Calculated properties

crystal & space group & method & result \\
\hline
Sc2SiC & C2/c & r²SCAN & resistivity times mean free path along worst axis 182 ×10⁻¹⁶ Ω m² \\
In3Ca4Ge & Pmm2 & r²SCAN & electrons per atom (filled shells, Ge 4p) 3.7; band centre from the Fermi level (filled shells, Ge 4p) -1.73 eV \\
TcHg2O2F4 & C2/m & HSE & calculated least direct gap 2.39 eV \\
RuBiSb & P21/c & r²SCAN & calculated least direct gap with spin-orbit coupling 0.39 eV \\
BaAu4Sn & Cmcm & r²SCAN & electrons per atom (filled shells, Ba 5p) 6.0; band centre from the Fermi level (filled shells, Ba 5p) -13.96 eV; electrons per atom (filled shells, Au 5d) 9.8; band centre from the Fermi level (filled shells, Au 5d) -4.34 eV; electrons per atom (filled shells, Sn 5s) 1.6; band centre from the Fermi level (filled shells, Sn 5s) -7.87 eV \\
OsRbCl2F6 & Pmmn & HSE & calculated least direct gap 3.70 eV \\
MgNiTiP3O12 & R3c & r2SCAN+U & calculated band gap 0.00 eV \\
Ba4Ge2Bi5 & P2/m & r2SCAN+rVV10 & interband ε2 (0.5 eV) 52; interband ε2 (0.75 eV) 27; interband ε2 (1 eV) 19; interband ε2 (1.25 eV) 18; interband ε2 (1.5 eV) 13; interband ε2 (2 eV) 13 \\